{"compound": "orthorhombic Zr₃NiH", "space_group": "Cmcm, orthorhombic", "method": "r2SCAN", "ΔE_f [eV per atom]": -0.34}
{"compound": "orthorhombic BiCuTe₂", "space_group": "Pnma, orthorhombic", "method": "r2SCAN+rVV10", "ΔE_f [eV per atom]": -0.14, "experiment": "BiCuTe2 (phase not stated): formation enthalpy = -61.3 kJ/mol (298 K, EMF)"}